Calculated properties

Q: What does DFT (PBEsol) give for the band of the Ge-H stretch of GeH bonded to three Si (one mode per cell) at the reacting site before the step I* + H* → HI(g) (at facing atoms of two dimer rows (Si-I and Ge-H)) on otherwise H-passivated Si(001)-(2×1) surface (simulation cell of 2.4 nm²)?
A: The ν̃_harm is 2021 cm-1.

Q: What does DFT (PBEsol) give for the band of the Si-F stretch of F bonded to Si (mixed with the motion of the slab's own bonds; 4 modes per cell) on amorphous SiO2 with 4.1 F per nm² (1.5 nm² cell) (remark: such values missed their lab check in r2SCAN+rVV10; one small patch, and a learned potential made the glass)?
A: The intensity-weighted average harmonic wavenumber is 939 cm-1.